Calculated properties

clean GaN(10$\bar{1}$0), B atom (bonded to 3 F, and to N of the surface) of intact adsorbed BF3, at a coverage of 1.01/nm² | r2SCAN on r2SCAN+rVV10 geometries (remark: partly dissociated, with a bond stretched by over 18%) | Bader effective charge of boron in the ground state: 2.42 e | q$_{Bader}$(B) with the core hole (hole charge included): 2.03 e | increase in the adsorbate's Bader electron population with the core hole (an overestimate of the charge transfer): 0.72